DFT results

1. β-Ga2O3 (C2/m), interstitial Mo: DD-RSH-CAM (remark: this charge state isn't settled) nearest-neighbour Mo–O distance, charge state +6 1.72 Å, nearest-neighbour Mo–O distance, charge state +5 1.91 Å, nearest-neighbour Mo–O distance, charge state +4 1.97 Å, nearest-neighbour Mo–O distance, charge state +3 1.99 Å, nearest-neighbour Mo–O distance, charge state +2 1.99 Å
2. hafnium orthosilicate (I41/amd), molybdenum-for-hafnium substitution: DFT-r2SCAN nearest-neighbour Mo–O distance, charge state +1 2.07 Å, Mo displacement from the ideal lattice site, charge state +1 0.00 Å, nearest-neighbour Mo–O distance, charge state 0 2.05 Å, Mo displacement from the ideal lattice site, charge state 0 0.18 Å, nearest-neighbour Mo–O distance, charge state -1 2.11 Å, Mo displacement from the ideal lattice site, charge state -1 0.32 Å
3. cubic SrTiO3 (Pm-3m), Mo on Ti's site: DFT-r2SCAN nearest-neighbour Mo–O distance, charge state +1 1.89 Å, Mo displacement from the ideal lattice site, charge state +1 0.00 Å, nearest-neighbour Mo–O distance, charge state 0 1.96 Å, Mo displacement from the ideal lattice site, charge state 0 0.00 Å, nearest-neighbour Mo–O distance, charge state -1 2.00 Å, Mo displacement from the ideal lattice site, charge state -1 0.00 Å
4. cubic yttria, molybdenum-for-yttrium substitution, on the 8a site with 6 O neighbours at a mean 2.28 Å: DFT-r2SCAN nearest-neighbour Mo–O distance, charge state +1 2.08 Å, Mo displacement from the ideal lattice site, charge state +1 0.00 Å, nearest-neighbour Mo–O distance, charge state -1 2.21 Å, Mo displacement from the ideal lattice site, charge state -1 0.18 Å
5. wurtzite BeO (P63mc), Mo on Be's site: DFT-r2SCAN (remark: this charge state isn't settled) nearest-neighbour Mo–O distance, charge state +1 1.88 Å, Mo displacement from the ideal lattice site, charge state +1 0.29 Å, nearest-neighbour Mo–O distance, charge state 0 1.96 Å, Mo displacement from the ideal lattice site, charge state 0 0.35 Å, nearest-neighbour Mo–O distance, charge state -4 2.02 Å, Mo displacement from the ideal lattice site, charge state -4 0.24 Å
6. disilicon dinitride oxide (Cmc21), molybdenum-for-silicon substitution: DFT-r2SCAN (remark: this charge state isn't settled) nearest-neighbour Mo–O distance, charge state -1 1.98 Å, Mo displacement from the ideal lattice site, charge state -1 0.39 Å
7. alpha-aluminum oxide, molybdenum-for-aluminum substitution: DFT-r2SCAN nearest-neighbour Mo–O distance, charge state 0 2.04 Å, Mo displacement from the ideal lattice site, charge state 0 0.01 Å, nearest-neighbour Mo–O distance, charge state -1 2.10 Å, Mo displacement from the ideal lattice site, charge state -1 0.08 Å, nearest-neighbour Mo–O distance, charge state -2 2.12 Å, Mo displacement from the ideal lattice site, charge state -2 0.06 Å
8. ferroelectric lithium tantalate, molybdenum-for-lithium substitution: DFT-HSE06 nearest-neighbour Mo–O distance, charge state +2 2.09 Å, Mo displacement from the ideal lattice site, charge state +2 0.20 Å, nearest-neighbour Mo–O distance, charge state +1 2.11 Å, Mo displacement from the ideal lattice site, charge state +1 0.39 Å, nearest-neighbour Mo–O distance, charge state -1 2.16 Å, Mo displacement from the ideal lattice site, charge state -1 0.47 Å